## LiGaO2 in P4/mmm, +1.6% strain applied along the [001] axis
PBE+D3 results
remark: doubtful; without LO-TO splitting
highest-frequency Γ mode without LO–TO splitting: 658 cm^-1